Calculated properties

compound; symmetry; method; result
Hf9Ta2NbO3; P-3m1; DFT-r2SCAN; "unit-cell edge length a 6.260 angstrom; unit-cell parameter c 7.673 angstrom; D_calc 13.45 g/cm³; mean nearest-neighbour (NN) spacing 2.396 angstrom; d_min(O–first shell) 2.213 angstrom; longest O–X distance (X = first-shell neighbor) 2.215 angstrom"
CsVCl6; C2/m; r²SCAN+SOC; volume per atom 31 Å³ per atom